Simulation summary

[r2SCAN] CaRh6Si3As (P-6m2): G = 87.1 GPa, elastic modulus (E) = 228 GPa, Poisson's ratio ν = 0.31, crystal density = 8.39 g/cc, bulk modulus = 200 GPa, A_U = 0.16
[r2SCAN+rVV10] CsRbPdBr4 (Pmmm, orthorhombic): E_hull = 16 meV atom⁻¹, cohesive energy (E_coh) = 3.06 eV/atom, crystal density = 3.98 g/cc
[r2SCAN] ScNiRhSi3 (I4/mmm, tetragonal): optical dielectric constant (real part, 633 nm) = -0.84, imaginary dielectric function ε_2(633 nm) = 19
[r2SCAN+rVV10] ordered Hg0.8Cd0.2Se (I-4m2, tetragonal): d_NN(Cd–Se) = 2.64 angstrom, d_NN(Hg–Se) = 2.66 angstrom
[r2SCAN] W2Rh5Pt (Amm2, orthorhombic): free-carrier plasma frequency = 3.65 eV, root-mean-square Fermi velocity = 3.03 ×10⁵ m/s, ρλ = 12.0 ×10⁻¹⁶ Ω m², plasma frequency along the direction where it is lowest = 3.55 eV, maximum plasma frequency = 3.81 eV, resistivity scaling figure of merit ρλ for the best axis = 10.6 ×10⁻¹⁶ Ω m²
[r2SCAN+U] CaMg2VF8 (Cmmm, orthorhombic): electron effective mass for density of states calculations = 0.35 mₑ, effective DOS N_c (T = 300 K) = 5.2e+18 per cm³, spacing of the two lowest conduction bands in the spin channel of the CBM = 1.03 eV, energy of the opposite-spin conduction band minimum above the CBM = 0.21 eV, effective hole mass for density of states calculations = 26 mₑ, effective density of states in the valence band at 300 K = 3.2e+21 per cm³
[r2SCAN+rVV10 shifted to the HSE06 gap] CsLiPbCl6 (P312): E_onset (direct absorption, α = 1/μm) = 3.05 eV, calculated excess of the optical onset over the energy gap = 0.08 eV, E_onset (direct absorption, α = 10/μm) = 3.17 eV, direct contribution to the absorption coefficient at 589 nm = 0.00 per μm, limiting efficiency of a 0.5-micrometre-thick solar cell based on the direct absorption spectrum = 4.2 %
[r2SCAN] CaLaCuAl7 (P4mm, tetragonal): magnitude of the La quadrupole coupling constant = 29.0 MHz, highest NQR transition frequency for La = 6.20 MHz, electric field gradient V_zz at Cu = -0.84 ×10²¹ V/m², (V_xx − V_yy)/V_zz at the Cu site = 0.00, magnitude of the Cu quadrupole coupling constant = 4.49 MHz, highest NQR transition frequency for Cu = 2.24 MHz
[r2SCAN] SrNi5Sb3 (Cmcm): maximum ρλ over the transport axes = 32.8 ×10⁻¹⁶ Ω m²
[r2SCAN+rVV10] Cs2GeOSeS (C2/m, monoclinic): volume = 32.1 A^3/atom
[r2SCAN] Hf7Ni3 (P63mc, hexagonal): electric field gradient V_zz at Ni = 9.18 ×10²¹ V/m², (V_xx − V_yy)/V_zz at the Ni site = 0.09, magnitude of the Ni quadrupole coupling constant = 36.0 MHz, highest NQR transition frequency for Ni = 18.0 MHz
[r2SCAN+U+rVV10] FeV16O41 (Pmm2, orthorhombic): net magnetization = 0.00 μ_B/atom